Simulation summary

rhombohedral LuGaAl₆O₁₂ (R3) by LDA -> computed Eg 4.41 eV
hexagonal BP (P6₃/mmc), nanosheet, 1 layer by rev-vdW-DF2 -> cleaving energy 0.35 J/m^2
orthorhombic ordered Sn₁.₅GeSi₀.₅N₄ (Imm2), substitutional Al on the Ge site (Al_Ge), 1 in 4 by r²SCAN -> computed largest gap near EF 1.559 eV, computed HOMO-LUMO energy gap ΔEHL 0.000 eV
trigonal InGa₅P₂As₄ (P3m1), neutral Ga vacancy (V_Ga) (site 2 of 5), 36-atom cell by GGA-PBEsol (remark: doubtful) -> total spin magnetic moment of the cell 0.060 μB, maximum local spin moment 0.008 μB
(100) polar orthorhombic ZrO₂ surface, 7.9 Å film by GGA-PBEsol (remark: doubtful: the cells may differ in a second way, such as a distortion that only some of them made, so their differences needn't come from the stated change) -> surface energy σ 1.36 J/m^2; vs measured: ZrO2 (amorphous): mean surface energy = 0.5 J/m² (surface in air, drop solution calorimetry)
monoclinic ordered MgZnSi₀.₅Ge₀.₅S₄ (C2/m) by MACE-MPA-0 (machine-learned potential) -> formation energy from the elements -0.65 eV per atom
trigonal ordered In₀.₅Ga₀.₅N (P3m1), substitutional O on the N site (O_N) (next to 1 Ga and 3 In), under +0.75% of biaxial strain in the (0001) plane (on the ordered crystal's own axes), 1 in 18 by LDA -> cell length a 3.349 Å, unit-cell parameter c 5.445 Å, average nearest-neighbor distance at the 4-coordinate dopant site 2.102 Å, relative change in mean atomic volume 0.481 %
Ni2Ge (P63/mmc), (11-20) surface, 7.9 Å film by GGA-PBEsol -> average nearest-neighbor distance 2.349 Å, slab thickness between the outermost nuclei 6.188 Å, closest atom–atom distance 2.256 Å